Computed values

At the rVV10 level, GeBi2S2Te2 [R3m] shows a formation energy of -0.24 eV per atom. When LaC2 (I4/mmm) is measured, the formation enthalpy is -17 kcal/mol, or -0.246 eV/atom (298 K). At the DFT-r2SCAN level, tetragonal LaC2 [I4/mmm] (remark: doubtful: it includes the strain energy of another functional's geometry) shows a formation energy of -0.40 eV per atom. According to rev-vdW-DF2, PbSi4C4Sn [R3m] has a formation energy of -0.07 eV per atom. At the PET-OMat-S (machine-learned potential) level, a nanosheet of Hf2V2S3Se5 shows a formation energy of -1.07 eV per atom.